Simulation summary

rhombohedral LaAlO3 [R-3c], N on O's site next to interstitial H, charge 0, atom: N with 1 H at 1.01 Å, 2 Al at 1.96 Å and 4 La at 2.49 to 3.00 Å, part of the defect | r2SCAN ΔSCF (remark: such values missed their lab check) | N 1s core-level binding energy shift relative to substitutional N on the O site in charge state -1: 1.86 eV | N 1s BE shift due to initial-state effects, relative to the N-on-O defect at q = -1: 1.27 eV | final-state contribution to the N 1s core-level shift relative to N on the O site in charge state -1: 0.59 eV
hydroxylated β-Ga2O3(010), with 5.8 terminal OH and 5.8 bridging OH per nm², N atom (in C4H12N2Sn; bonded to 2 C and Sn; one of 2 alike) of the adsorbed product of the step O-H* + O-Sn(NMe2)3* → (O)2Sn(NMe2)2* + HNMe2 (earlier: Sn(NMe2)4 binds at O-H and loses NMe2 as HNMe2), coverage 0.73 per nm² | HSE06 ΔSCF on r2SCAN+rVV10 geometries (remark: not checked against measurements; the product may have lower forms) | ΔEB(N 1s) vs. gas-phase Sn[N(CH3)2]4 (N bonded to 2 C and Sn): -1.01 eV